First-principles data

orthorhombic Mg4Bi2AsPO12 (#38), at 6 GPa | r2SCAN meta-GGA (remark: doubtful: two programs disagree under PBEsol) | minimum first-shell distance around As 1.655 Å